First-principles data

| Compound | Symmetry | Functional | Theoretical largest eigenvalue gap in the neighborhood of the Fermi level [eV] | Theoretical HOMO-LUMO gap [eV] |
|---|---|---|---|---|
| ordered Al0.5Ga0.5B2N3 | Pm | MS2 | 3.165 | 3.165 |